| Crystal | Symmetry | Case | Functional | Remark | Eigenvalue of A(²⁹Si) closest to zero [MHz] | Median-magnitude eigenvalue of A(²⁹Si) [MHz] | ²⁹Si A-tensor eigenvalue of greatest magnitude [MHz] |
|---|---|---|---|---|---|---|---|
| 4H-SiC | - | vanadium incorporated on the silicon sublattice complexed with phosphorus incorporated on the silicon sublattice, 4H polytype, charge +1, spin 1/2, on the quasi-cubic site of Si and the quasi-cubic site of Si, about C1 symmetry, nucleus: Si with 4 C at 1.87 to 1.89 Å, 3.1 Å from the atom with the most spin | HSE06 | the isotropic part lacks core polarization | -22.9 | -23.3 | -29.1 |
| diamond cubic Si | Fd3̄m | substitutional selenium impurity complexed with a substitutional platinum impurity, charge 0, spin 1, about C3v symmetry, nucleus: Si with 3 Si at 2.34 to 2.36 Å and 1 Se at 2.42 Å, 3.92 Å from the atom with the most spin, mean of 3 alike | HSE06 | the ground state is unsure; sensitive to the k-mesh; rough, as it's sensitive to the k-mesh; the isotropic part lacks core polarization | -3.40 | -3.43 | -5.92 |